Simulation summary

h-BN, hydrogen–silicon complex (Hᵢ–Si(B)), at the measured lattice, charge +1, spin 1/2, about Cs symmetry, nucleus: B with 3 N at 1.42 to 1.47 Å, 2.65 Å from the atom with the most spin, mean of 2 alike
functional: DD-PBE0 on HSE06 geometries
remark: this charge is never the stable one
¹¹B isotropic HFCC: -1.01 MHz
A_dip(¹¹B) (A∥ = A_iso + 2A_dip): 0.65 MHz
¹¹B quadrupolar coupling constant CQ: 3.72 MHz
Voronoi spin population of the atom: 0.007 electrons

wurtzite AlN, boron–boron complex (BAl–BAl), charge -1, spin 1/2, about C1 symmetry, nucleus: B with 4 N at 1.52 to 1.72 Å, part of the defect, 3.79 Å from the atom with the most spin
functional: r²SCAN on HSE06 geometries
remark: this charge is never the stable one; in a test radical the isotropic part was over 25% off the all-electron value
¹¹B isotropic HFCC: -0.21 MHz
A_dip(¹¹B) (A∥ = A_iso + 2A_dip): 0.26 MHz